Computed values

Compound  Space group  System  Method  Remark  Result
(100)-oriented monoclinic germanium dioxide surface  C2/m, No. 12  13.7 Å thick film  SCAN+rVV10  -  ionization energy 8.88 eV
AgCu2  Fd-3m  neutral Cu vacancy, 24-atom cell, Ag-rich  PET-OMat-S (machine-learned potential)  -  defect formation energy 0.83 eV
tetragonal Nb2Se  P4/nmm, No. 129  two-dimensional (2D) nanosheet, number of layers: 1  r2SCAN meta-GGA  doubtful: it includes the strain energy of another functional's geometry  ΔH_f -0.61 eV/atom
SrHOBr  P63mc  -  GGA-PBEsol  -  theoretical largest E_g near the Fermi energy 4.390 eV; theoretical electronic gap between occupied and empty levels 4.390 eV
Sc6GeSe2S3  C2/m  (010) surface, 5.6 Å film  HSE06 hybrid DFT  -  work function φ 2.80 eV
cubic HfAuCu4  F-43m, No. 216  -  optB88-vdW  -  DOS near E_F (about ±0.4 eV) 0.427 states/eV per atom
orthorhombic BaSr2O3  Immm, No. 71  -  GGA-PBEsol  -  bulk elastic modulus 87 GPa
Si8Ge5CSn2  Pm  -  PET-OMat-S (machine-learned potential)  -  V/N 21.5 A^3/atom
NaCoF3  Pnma  -  PBEsol+DMFT  not the ground state  largest local d moment surviving at long times in the paramagnet 2.926 μB; maximum equal-time d-shell moment 2.938 μB
monoclinic Ba4Bi7Sb  P2/m, No. 10  -  r2SCAN meta-GGA  -  ΔH_f -0.67 eV/atom
(100)-oriented tetragonal LaNiRuGe2 surface  I-4m2, No. 119  12.2 Å thick film  DFT-LDA  -  work function φ 3.96 eV
monoclinic CoPd2PtNi8B4  Cm, No. 8  -  SevenNet-l3i5 (machine-learned potential)  -  transverse elastic wave velocity in the polycrystal 2.564 km s⁻¹; Debye temperature Θ_D from the average sound velocity 396.3 K
monoclinic Zn15CdS10Te6  Cm, No. 8  near configuration  r2SCANh  doubtful: it includes the strain energy of another functional's geometry  pair interaction energy E_int (negative values indicate attraction) -0.014 eV
(100)-oriented tetragonal RaAgSF surface  P4/nmm, No. 129  4.3 Å thick film  PET-MAD-S 1.6 (machine-learned potential)  -  surface formation energy 0.56 J m⁻²
VCr2Co4Rh  I4/mmm  -  GGA-PBEsol  -  magnetization M 0.06 Bohr magnetons per atom
hexagonal FePb  P6/mmm, No. 191  -  v2-sregTM  -  DOS near E_F (about ±0.4 eV) 0.636 states/eV per atom; spin polarization ratio near the Fermi energy -17.65 %; maximum local spin moment 2.420 μB